crystal  system  functional  remark  reaction threshold energy from thermochemistry at 0 K [eV]
gas-phase dissociative ionization e⁻ + AlMe2(OEt) → AlMe(OEt)⁺ + CH3 + 2 e⁻  -  r2SCAN-D4//ωB97X-D3(BJ)  not checked against measurements  9.69
gas-phase electron-impact dissociative ionization NiCl$_{2}$(PH$_{3}$) + e⁻ → Cl⁺ + NiCl(PH$_{3}$) + 2e⁻  -  PBE0-D3(BJ)//ωB97X-D3(BJ)  not checked against measurements; the double hybrid and the other functionals disagree  15.93
gas-phase dissociative electron attachment e⁻ + Mg(iPr)Cl → Mg(iPr) + Cl⁻  -  ωB97M-V//ωB97X-D3(BJ)  not checked against measurements  1.30
gas-phase dissociative electron attachment e⁻ + ZrCp(NMe2) → ZrCp + NMe2⁻  -  ωB97M-V//ωB97X-D3(BJ)  not checked against measurements; a ground state's spin is unsure  3.35
the gas-phase dissociative ionization e⁻ + SiMeF → SiMe + F⁺ + 2 e⁻  -  B2GP-PLYP-D3(BJ)//ωB97X-D3(BJ)  not checked against measurements  23.63
the gas-phase dissociative ionization e⁻ + Si(NMe2)(OMe) → Si(OMe) + NMe2⁺ + 2 e⁻  -  PBE0-D3(BJ)//ωB97X-D3(BJ)  not checked against measurements; a ground state's spin is unsure; the ion is taken intact, though it has a lower isomer  12.50
electron-induced dipolar dissociation of gaseous Te(NCO)$_{2}$ into Te(NCO)⁺ and NCO⁻  -  PBE0-D3(BJ)//ωB97X-D3(BJ)  not checked against measurements  7.75
the gas-phase ion-pair formation e⁻ + SiF(NH2)3 → Si(NH2)3⁺ + F⁻ + e⁻  -  PBE0-D3(BJ)//ωB97X-D3(BJ)  not checked against measurements  8.97
gas-phase electron-impact dissociative ionization GaCl(AsH$_{3}$) + e⁻ → Cl⁺ + Ga(AsH$_{3}$) + 2e⁻  -  r2SCAN-D4//ωB97X-D3(BJ)  not checked against measurements  17.67
H-loss channel forming CFBr⁻ in DEA to gaseous CHFBr  -  B2GP-PLYP-D3(BJ)//ωB97X-D3(BJ)  not checked against measurements  1.94
gas-phase ion-pair formation e⁻ + InHMe2 → InMe2⁺ + H⁻ + e⁻  -  r2SCAN-D4//ωB97X-D3(BJ)  not checked against measurements  8.11
the gas-phase ion-pair formation e⁻ + SiF(OEt) → SiF⁻ + OEt⁺ (rearranged) + e⁻  -  ωB97M-V//ωB97X-D3(BJ)  not checked against measurements  10.51
dissociative electron ionisation of an isolated AlH(AsH$_{3}$) molecule into Al(AsH$_{3}$)⁺, atomic hydrogen and 2 outgoing electrons  -  CCSD(T)//ωB97X-D3(BJ)  not checked against measurements; the neutral has a lower form  8.45
dissociative electron ionisation of an isolated GeH$_{2}$Br$_{2}$ molecule into GeH$_{2}$Br⁺, atomic bromine and 2 outgoing electrons  -  r2SCAN-D4//ωB97X-D3(BJ)  not checked against measurements  11.39
the gas-phase dissociative ionization e⁻ + Hf(NMe2)(OH)3 → Hf(NMe2)(OH)2⁺ + OH + 2 e⁻  -  r2SCAN-D4//ωB97X-D3(BJ)  not checked against measurements  11.48
gas-phase dissociative ionization e⁻ + ZnMe2(py) → ZnMe(py) + CH3⁺ + 2 e⁻  py: pyridine  B2GP-PLYP-D3(BJ)//ωB97X-D3(BJ)  not checked against measurements  12.80
dissociative electron ionisation of an isolated CFBr$_{3}$ molecule into CFBr$_{2}$⁺, atomic bromine and 2 outgoing electrons  -  r2SCAN-D4//ωB97X-D3(BJ)  -  10.40
formation of rearranged B(CF$_{3}$)$_{2}$⁺ from B(CF$_{3}$)$_{3}$ by electron impact in the gas phase (other products: CF$_{3}$ + 2e⁻)  -  r2SCAN-D4//ωB97X-D3(BJ)  not checked against measurements  9.80
the gas-phase dissociative electron attachment e⁻ + SnF(OH)3 → SnF(OH)2 + OH⁻  -  r2SCAN-D4//ωB97X-D3(BJ)  not checked against measurements  1.89
gas-phase dissociative ionization e⁻ + InMe2(CF3) → InMe2 + CF3⁺ + 2 e⁻  -  CCSD(T)//ωB97X-D3(BJ)  not checked against measurements  11.89
gas-phase dissociative electron attachment e⁻ + ZrCp(NMe2)3 → ZrCp(NMe2)2 + NMe2⁻  -  r2SCAN-D4//ωB97X-D3(BJ)  not checked against measurements  2.93
gas-phase dissociative ionization e⁻ + SnMe(SiH3) → Sn(SiH3) + CH3⁺ + 2 e⁻  -  ωB97M-V//ωB97X-D3(BJ)  not checked against measurements  12.02
the gas-phase dissociative ionization e⁻ + In(NCO)2 → In(NCO) + NCO⁺ + 2 e⁻  -  B2GP-PLYP-D3(BJ)//ωB97X-D3(BJ)  not checked against measurements  13.46
O-loss channel forming TaF⁻ in DEA to gaseous TaOF  -  CCSD(T)//ωB97X-D3(BJ)  not checked against measurements  7.26